According to r²SCAN + spin-orbit coupling, electrons in CaB12H12 (space group C2/c) has a maximum S²σ/τ at 300 K of 3.4 ×10¹⁰ W/(m K² s), a maximum S²σ/τ at 600 K of 8.4 ×10¹⁰ W/(m K² s) and a maximum S²σ/τ at 900 K of 13 ×10¹⁰ W/(m K² s). At the HSE level, AgVO<sub>2</sub>F<sub>2</sub> (space group P2<sub>1</sub>/m) shows an ε<sub>∞</sub> of 4.10, an index of refraction (n) of 2.03, a refractive index anisotropy (Δn) of 0.413, a sub-gap reflectivity R of 0.115 and an α<sub>el</sub> of 9.53 Å³ per formula unit. At the r²SCAN+U level, MnBO3 (space group C2/c) (at 300 K) shows an a-axis phonon thermal conductivity κ<sub>ph</sub> of 12 W/(m K), a lattice thermal conductivity along [010] of 21 W/(m K) and a κ<sub>L</sub> along c of 8.6 W/(m K). According to r²SCAN, BeSiP2 (space group I-42d) (at 600 K) has a κ<sub>ph</sub> of 51 W/(m K), a k<sub>L</sub> (no isotope scattering) of 52 W/(m K), a lattice thermal conductivity κ<sub>L</sub> for 100 nm grains of 19 W/(m K), a lattice heat diffusivity of 22 mm²/s, a volumetric heat capacity at constant volume of 2.29 MJ/(m³ K) and a heat-capacity-weighted relative anharmonic linewidth (% of phonon frequency) of 0.67. At the r²SCAN level, MgZn<sub>2</sub>S<sub>3</sub> (space group Cmc2<sub>1</sub>) shows a vib. free energy (50 K) of 41 meV atom⁻¹, a vib. free energy (100 K) of 38 meV atom⁻¹, a vib. free energy (200 K) of 24 meV atom⁻¹, a vib. free energy (298 K) of -1 meV atom⁻¹, a vib. free energy (600 K) of -117 meV atom⁻¹ and a vib. free energy (1000 K) of -329 meV atom⁻¹. According to r²SCAN+U, SrFe<sub>2</sub>O<sub>4</sub> (space group P2<sub>1</sub>/m) has a single-axis rms displacement u<sub>rms</sub> (Sr, 298 K) of 0.076 Å, a single-axis rms displacement u<sub>rms</sub> (Fe, 298 K) of 0.067 Å and a single-axis rms displacement u<sub>rms</sub> (O, 298 K) of 0.075 Å. According to r²SCAN, Sr<sub>2</sub>MgSnO<sub>5</sub> (space group Cmc2<sub>1</sub>) has a maximum longitudinal piezoelectric stress coefficient of 1.20 C/m2, a largest longitudinal piezoelectric modulus d of 22.8 pC/N, a maximum shear piezoelectric response d<sub>shear</sub> of 21.2 pC/N, a hydrostatic piezoelectric strain coefficient (magnitude) of 17.2 pC/N, a maximum longitudinal piezoelectric voltage coefficient g<sub>33</sub>* of 173 mV m/N and a largest squared thickness coupling factor of 16.7 %. At the r²SCAN + spin-orbit coupling level, hole-type charge carriers in Ba<sub>6</sub>Sc<sub>2</sub>W<sub>3</sub>O<sub>18</sub> (space group R-3m) shows a thermoelectric power at 300 K and a carrier density of 1e+18 cm⁻³ of 774 μV/K, a thermoelectric power at 300 K and a carrier density of 1e+19 cm⁻³ of 575 μV/K, a thermoelectric power at 300 K and a carrier density of 1e+20 cm⁻³ of 378 μV/K and a thermoelectric power at 300 K and a carrier density of 1e+21 cm⁻³ of 188 μV/K. At the r²SCAN + spin-orbit coupling level, CB electrons in chalcopyrite-type LiPN<sub>2</sub> shows a thermoelectric power at 300 K and a carrier density of 1e+18 cm⁻³ of -390 μV/K, a thermoelectric power at 300 K and a carrier density of 1e+19 cm⁻³ of -201 μV/K and a thermoelectric power at 300 K and a carrier density of 1e+20 cm⁻³ of -62 μV/K. At the r²SCAN+rVV10 level, SrCaTeSe (space group R3m) shows a calculated electronic band gap of 2.00 eV. At the HSE level, Y<sub>5</sub>AgSe<sub>8</sub> (space group F-43m) shows an ε<sub>∞</sub> of 5.73, an index of refraction (n) of 2.39, a refractive index anisotropy (Δn) of 0.000, a sub-gap reflectivity R of 0.169 and an α<sub>el</sub> of 59.4 Å³ per formula unit. At the r²SCAN+rVV10 level, Sc2GeSe4 (space group Fd-3m) (remark: has imaginary modes) shows a largest imaginary phonon frequency of -13 cm⁻¹ and a highest phonon frequency ω<sub>max</sub> of 285 cm⁻¹.